Computed values

With ωB97X-D3(BJ), we obtain for gaseous Y(SiH3)3⁺ (doublet, rearranged, cation of: tris(silyl)yttrium) a minimum internuclear distance r_min(Y–Si) of 2.792 Å.